DFT results

Hf18BC12O5 [Cm] (without spin polarization) was studied in r²SCAN, where its formation enthalpy equals -1.59 eV atom⁻¹.